Calculated properties

optB88-vdW gives the Rh(Ir) defect (next to 6 Al, 4 Ir, 2 Ru and 2 Ti) in Ti₂Ru₃Ir₃Al₄ (Imm2) (on 1 of 6 sublattice sites) a DOS near E_F (about ±0.4 eV) of 0.271 states/eV per atom.
r2SCAN predicts that the Ca(Sb)⁰ defect in Ca₂Pt₃Sb (R-3m) (24-atom supercell) has a DOS near E_F (about ±0.4 eV) of 0.474 states/eV per atom.
HSE06 gives the Sb(Si) defect in CsCl-type iron monosilicide (on 1 of 16 sublattice sites) a DOS near E_F (about ±0.4 eV) of 0.321 states/eV per atom.
r2SCAN+SOC predicts that the Vac(Hf)⁰ defect (site 1 of 2) in HfTaNbC₃ (P4mm) (48-atom supercell) has a DOS near E_F (about ±0.4 eV) of 0.266 states/eV per atom.
PBEsol gives V5Si (Cmmm) a DOS near E_F (about ±0.4 eV) of 1.048 states/eV per atom.
PBEsol predicts that the O(N) defect in Mn₇PdN₂ (P4/mmm) (on 1 of 8 sublattice sites) (remark: doubtful) has a DOS near E_F (about ±0.4 eV) of 0.969 states/eV per atom, a spin polarization ratio near the Fermi energy of -19.12 %, a total spin moment per cell of 26.04 μ_B and a maximum local spin moment of 2.914 μ_B.
r2SCAN gives Zr₂NiZn₃ (P6₃/mmc) a DOS near E_F (about ±0.4 eV) of 0.779 states/eV per atom.
PBEsol predicts that Pd₄CrCu₁₁ (Pmmm) (middle one of the dopant pairs) has a DOS near E_F (about ±0.4 eV) of 0.462 states/eV per atom, a spin polarization ratio near the Fermi energy of 34.46 %, a total spin moment per cell of 6.695 μ_B, a maximum local spin moment of 2.960 μ_B and an E_int of the pair (< 0 for attraction) of -0.062 eV.
LDA predicts that HfTi₇N₄ (Imm2) has a DOS near E_F (about ±0.4 eV) of 0.518 states/eV per atom.
r2SCAN+SOC predicts that the Vac(Pd)⁰ defect in Zr₄PdAg (P4/mmm) (24-atom supercell) has a DOS near E_F (about ±0.4 eV) of 0.664 states/eV per atom.
rVV10 predicts that the Ta(Te)⁰ defect (site 3 of 4) in Ta₂WSe₂Te₄ (P3m1) (36-atom supercell) (remark: doubtful: the cells may differ in a second way, such as a distortion that only some of them made, so their differences needn't come from the stated change) has a DOS near E_F (about ±0.4 eV) of 0.505 states/eV per atom.
PBEsol gives the Vac(Rh)⁰ defect (site 2 of 3) in Sr₃Rh₈B₆ (Fmmm) (34-atom supercell) a DOS near E_F (about ±0.4 eV) of 0.271 states/eV per atom.